Computed values

clean Ni(111), ordered monolayer of the phosphonic acid C7H9O3P (R-PO(OH)2 → RPO3H* + ½ H2, R = benzyl), Γ = 4.81 molecules nm⁻², 2/cell by rev-vdW-DF2 (remark: not checked against measurements; uncertain by about 0.2 μB) → spin moment of the ferromagnetic slab after coating minus that before 0.2 μB per molecule